Computed values

Crystal & Space group & Case & Method & Remark & Result \\
\hline
ditungsten boride & I4/mcm, tetragonal & cell and coordinates from the r²SCAN meta-GGA & r2SCAN meta-GGA & the lattice has imaginary phonons at 295 K in one or more functionals & Sharvin conductance per unit area through the (001) plane 0.964 ×10¹⁵ S/m²; Sharvin conductance per unit area through the (100) plane 0.825 ×10¹⁵ S/m²; Sharvin conductance per unit area through the (110) plane 0.866 ×10¹⁵ S/m²; Sharvin conductance per unit area through the (101) plane 0.917 ×10¹⁵ S/m²; Sharvin conductance per unit area through the (111) plane 0.904 ×10¹⁵ S/m² \\
second transition state in the aqueous cleavage of the Si-O bond of Si(OH)3-OSiH3 (a cluster model of SiO2) by F⁻ with NH4⁺ & - & 3 further explicit waters, etchant at 1 mol/L, its parts already together, associative path; at this point: Si-O breaks & ωB97M-V/SMD//B3LYP-D4 & - & Si-O Wiberg bond order (bond to the leaving group) 0.21; IAO charge on the central Si atom 1.94 e; leaving O atom charge (IAO) -1.04 e \\
diamond (C) & - & Mn on C's site, in its lowest form at each charge & r2SCAN meta-GGA & - & defect relaxation volume for q = 0 8.9 Å3; lower bound over defect orientations of the formation energy change per unit tensile biaxial strain in the (001) plane, defect charge 0 -469 meV/%; (dE_f/dε_∥)_max over orientations, (001) biaxial strain, tension positive, q = 0 -405 meV/%; strain derivative of the defect formation energy for uniaxial stress along [110] (tensile strain positive), charge state 0, minimum over defect orientations -232 meV/%; rate of change of the formation energy with uniaxial-stress tensile strain along [110], q = 0, highest value over orientations -200 meV/% \\
reaction IrO(EtCp)* → Ir(EtCp)* + O* on Ir(111) & - & - & harmonic transition-state theory on r²SCAN+rVV10//rev-vdW-DF2 & the same calculation in rev-vdW-DF2 missed its lab check on barriers & 200 °C forward rate constant, log10(k/s⁻¹) 8.5; 300 °C forward rate constant, log10(k/s⁻¹) 9.5; 400 °C forward rate constant, log10(k/s⁻¹) 10.2; base-10 logarithm of the per-site reverse rate constant in s⁻¹ at 300 °C and unit coverages 5.7 \\
LaIrSi-type PtBaAs & - & cell and coordinates from the r²SCAN meta-GGA & LAK & without dispersion, so weakly bound layers or chains may lie too far apart & resistivity–mean free path product, constant-λ approximation 67.5 ×10⁻¹⁶ Ω m² \\
a-SiO2 with a surface OH coverage of 4.1 per nm² & - & H2 adsorbed on a full inhibitor layer of 1,2,4-triazole (bound by triazole + OH* → C2H2N3* + H2O; 3.4 per nm²), supercell area of 1.45 nm² & transition-state theory on r²SCAN+rVV10 & this method missed its lab check on layers' densities and losses; one patch of a glass that a learned potential made; the slab has a lower form & log10[k_des,mol (s⁻¹)] at 450 °C 13.2 \\
the gas-phase dissociation ZrBr3 → ZrBr2 + Br & - & - & ωB97M-V//ωB97X-D3(BJ) & not checked against measurements & bond strength (BDE, 0 K) 4.48 eV \\
amorphous oxide of In and Ga in the atomic ratio 1:1 & - & O atom (bonded to 3 In at 2.09 to 2.13 Å), no defects, quench #3 & HSE06 on r²SCAN geometries & such values missed their lab check; a learned potential made the glass & oxygen-17 quadrupolar coupling C_Q 4.48 MHz \\
an O vacancy holding two H in amorphous In-Ga-Zn oxide (In:Ga:Zn = 1:1:2) & - & 8 sampled sites that can trap electrons, Fermi level at the conduction band minimum & r2SCAN meta-GGA & a learned potential made the glass; not checked against measurements & fraction of sites with thermodynamically stable charge state +2 100 % \\
gas-phase reaction Ir(acac)(cod) → Ir(cod) + acac & - & acac: acetylacetonato, cod: 1,5-cyclooctadiene & a collision-limit estimate on ωB97M(2)//PBE0-D3(BJ) & not checked against measurements & upper limit of log10 k∞ (k∞ in s⁻¹) at 200 °C -35.0; upper limit of log10 k∞ (k∞ in s⁻¹) at 300 °C -25.1; upper limit of log10 k∞ (k∞ in s⁻¹) at 400 °C -18.1 \\
gaseous CClBrI2 & - & name: bromochlorodiiodomethane & ωB97X-D3(BJ) & - & zero-point energy 0.206 eV; lowest harmonic vibrational frequency 108 cm⁻¹; largest harmonic wavenumber 792 cm⁻¹ \\
AlSb & F-43m & Ge on Al's site, charge +1, no free-carrier scattering, 1e20 defects/cm³ & r²SCAN + T-matrix and Boltzmann transport & this method missed its lab check on dopants that give free carriers & lattice thermal conductivity κ_L at 300 K in the mass-only approximation for defect scattering 47.5 W m-1 K-1 \\
hydroxylated β-Ga2O3(010), with 5.8 terminal OH and 5.8 bridging OH per nm² & - & etch step HBr(g) → Br (on 1 Ga) + H (on 1 OH) (HBr splitting its H-Br bond, starting over Ga and O), in-plane cell area of 1.37 nm² & r²SCAN+rVV10 & - & computed E_g of the thin slab before reaction, surface states included 3.40 eV; computed HOMO–LUMO gap of the thin slab with the reaction products adsorbed, including surface states 2.81 eV \\
HF-induced splitting of Si(OH)3-OSi(OSiH3)3 (SiO2 model cluster) at its Si–O bond under aqueous conditions & - & 1 M etchant, 3 more waters treated explicitly, associative channel & ωB97M-V/C-PCM//B3LYP-D4 & this method missed its lab check; in ωB97M-V/SMD it lies below a neighboring minimum, so is no barrier from that side & Gibbs free energy change from the isolated reactants to the second transition state (hydrogen transfer) at 25 °C 28.8 kJ mol⁻¹ \\
the reaction Al(CH3CH(CH3)O)(C2H5)* → Al(C2H5)* + CH3CH(CH3)O* on Al-terminated Al3Ti(110) & - & - & rev-vdW-DF2 & this method puts whole depositions too far uphill & ΔE of reaction with adsorbates at infinite separation 0.39 eV \\
gaseous MoCl(OH) & - & name: chloro(hydroxo)molybdenum & ωB97M-V//ωB97X-D3(BJ) & not checked against measurements & vertical IP 8.28 eV; adiabatic IE 7.90 eV; vertical electron affinity EA_v 1.02 eV; adiabatic electron affinity EA_ad 1.44 eV; VDE of the anion 1.94 eV \\
amorphous oxide of In and Zn in the atomic ratio 1:2 & - & Zn atom (bonded to 4 O; 3.91 Å from the defect) at interstitial H (charge -1; as H on metal; nearest metals In at 1.9 Å, In at 1.9 Å, In at 3.1 Å, Zn at 3.1 Å and Zn at 3.2 Å) & LAK on r²SCAN geometries & such values missed their lab check; a learned potential made the glass; usually not the lowest form at this charge & nuclear quadrupole coupling constant C_Q of ⁶⁷Zn -16.6 MHz \\
the reaction Mo(NH3)F5* → MoF5* + NH3* on Mo/N-terminated β-Mo2N(001) & - & - & rev-vdW-DF2 & this method missed its lab check & activation barrier relative to the adsorbed reactant 0.06 eV \\
bare TiN(100) & - & inhibitor layer of hexamethyldisilazane (bound by SiMe3(NHSiMe3) → Si2C6H18N* + ½ H2), 1.78 nm² cell & RPBE//r²SCAN+rVV10 & r2SCAN+rVV10 missed its lab check on layers' densities and losses; its electronic state is in doubt & number of molecules per unit area at saturation (until sites run out or further molecules gain over 0.5 eV less than the first) 1.7 molecules per nm² \\
Ru & P63/mmc & H migration by the interstitial mechanism, at the highest saddle for diffusion along [001], H next to 3 Ru & r2SCAN meta-GGA & - & ħω of H (softer of two modes perpendicular to the path, fixed host) 226 meV; ħω of H (stiffer of two modes perpendicular to the path, fixed host) 226 meV \\
In-Ga-Zn oxide (amorphous, 1:3:2 metal atomic ratio) & - & 96 O atoms, no defects, quench #4 & HSE06 on r²SCAN geometries & such values missed their lab check; a learned potential made the glass & mean absolute ¹⁷O quadrupolar coupling constant C_Q over all sites 4.60 MHz; average magnitude of C_Q(¹⁷O) for the 69 O atoms bonded to 3 metals 5.31 MHz; average magnitude of C_Q(¹⁷O) for the 27 O atoms bonded to 4 metals 2.78 MHz \\
formation of adsorbed molybdenum and fluorine atoms from adsorbed MoF on silicon-terminated hexagonal MoSi2(10-11) & - & - & rev-vdW-DF2 & this method missed its lab check; the saddle has no imaginary mode on a rigid slab; an earlier saddle may be higher & activation barrier relative to the adsorbed reactant 1.06 eV \\
gas-phase reaction GeMe3(OtBu) → GeMe2(OtBu) + Me & - & - & a collision-limit estimate on ωB97M-V//PBE0-D3(BJ) & not checked against measurements & upper limit of log10 k∞ (k∞ in s⁻¹) at 200 °C -17.9; upper limit of log10 k∞ (k∞ in s⁻¹) at 300 °C -11.5; upper limit of log10 k∞ (k∞ in s⁻¹) at 400 °C -7.1 \\
c-silicon & - & substitutional Al adjacent to an interstitial Ni atom (Al_{Si}–Ni_{i}), charge 0, spin 1/2, about Cs symmetry, nucleus: Al with 1 Ni at 2.36 Å and 4 Si at 2.39 to 2.56 Å, part of the defect, 2.36 Å from the atom with the most spin & HSE06 hybrid DFT & the isotropic part lacks core polarization & ²⁷Al isotropic hyperfine coupling constant 5.75 MHz; axial hyperfine coupling constant b of ²⁷Al with A∥ = a + 2b 13.2 MHz \\
aqueous Si–N cleavage of the Si(NH2)3-N(SiH3)2 cluster model of SiN_x with water as the reactant and HF as the promoter & - & 1 M etchant, 3 more waters treated explicitly, associative channel & PBE0-D3(BJ)/SMD//B3LYP-D4 & this method missed its lab check; probably overstates the barrier, as another protonated group would leave first; ωB97M-V's Si-N barriers are far below those from measured etch rates & Gibbs free energy of activation ΔG‡ at 25 °C for the greatest climb from the reactants or any previously reached minimum 85.0 kJ mol⁻¹; log10 k (Eyring, per bond, k in s⁻¹, 25 °C, 1 M etchant) -2.1 \\
amorphous Al2O3 with 7.2 F per nm² & - & ligand transfer F* + SiCl4 → Cl* + SiFCl3, which hands Cl to a top Al atom (originally bonded to 2 O and 2 F), 1.11 nm² cell & rev-vdW-DF2//r²SCAN+rVV10 & r2SCAN+rVV10 missed its lab check on barriers; one patch of a glass that a learned potential made; the surface is metastable, as it has a lower form & intrinsic activation energy (relative to the adsorbed reactant) 0.65 eV; transition-state energy vs. reactants at infinite separation 0.20 eV; E_TS − E_products(ads) 0.71 eV; highest overall barrier between any state and a later state, with the desorption step counted 0.65 eV \\
rutile titanium dioxide & P42/mnm, tetragonal & Ag atom occupying a Ti lattice site (Ag_{Ti}), net magnetization 1 μB (q = 0), 0 μB (q = -1), metastable geometry for q = 0 & DD-r²SCAN & the spin is unsure; depends on the cell's size; such values missed their lab check & reorganisation energy λ for q = 0, starting at the q = -1 equilibrium geometry 0.78 eV; Huang–Rhys factor for lattice relaxation after the charge-state change -1 → 0, evaluated in charge state 0 12; energy of the effective phonon mode at charge 0, 1D configuration coordinate for the 0/-1 transition 54 meV; reorganisation energy λ for q = -1, starting at the q = 0 equilibrium geometry 0.81 eV; Huang–Rhys factor for lattice relaxation after the charge-state change 0 → -1, evaluated in charge state -1 13; energy of the effective phonon mode at charge -1, 1D configuration coordinate for the 0/-1 transition 56 meV \\
4H-SiC & P63mc & interstitial N, in the lowest form on its migration path & DFT (PBEsol) & a rival form or path lies close; the supercell may bias an open shell's anisotropy; not checked against measurements & lowest principal elastic dipole moment at charge 0 (positive sign: defect expands the lattice) 7.9 eV; second-largest principal component of the elastic dipole tensor for charge state 0 (positive if the defect expands the lattice) 8.7 eV; P_1 in the 0 charge state (elastic dipole principal values ordered P_1 ≥ P_2 ≥ P_3, positive for dilatation of the crystal) 29.7 eV \\
isolated Gd adatom on Ag(111) & - & - & DFT (PBEsol) & the same calculation in r2SCAN+rVV10 missed its lab check on metal adatoms & adsorption energy relative to the free atom (negative = bound) -3.339 eV \\
InAs (F-43m) with 6.25% of the In atoms replaced by Si (1.1×10²¹ cm⁻³) & - & ordered doping with neutral centers, lattice parameters constrained to undoped r2SCAN+rVV10 values, excluding spin-orbit coupling & HSE06 on r²SCAN geometries & not checked against measurements & ε_F − ε_c for rigid undoped-host bands at matched electron concentration 1.501 eV; N(E_F) of the undoped host with rigid bands filled to the same electron concentration 5e+21 per eV per cm³ \\
YF3(010) & - & reaction Y(hfac)2* + F* + Hhfac(g) → Y(hfac)3* + HF(g) at a top Y atom (originally bonded to 8 F), cell area 1.66 nm² & RPBE//r²SCAN+rVV10 & not checked against measurements; a state may be metastable; crowded by its periodic images & ligand uptake energy (negative = exothermic) 2.34 eV \\
the reaction HCN* → CN* + H* on Cu(111) & - & - & rev-vdW-DF2 & this method missed its lab check & activation barrier relative to the adsorbed reactant 0.94 eV; E_TS relative to the gas-phase reactant 0.58 eV \\